First-principles data

Crystal, Space group, Theory, Result
C16H28N2NiO10S4, "P-1, No. 2", r2SCAN+rVV10, quadrupole coupling size (Ni) 52.1 MHz; highest NQR line (Ni) 26.1 MHz
Rb3PaS8, "I-42m, No. 121", r2SCAN+rVV10, volume 29 Å³/atom